DFT results

Within r2SCAN, Nb2Mo2W2IrPt (#1) (superlattice, 2/2 stacking) is found to have an average distance between W and its 14 nearest neighbours of 2.930 Å.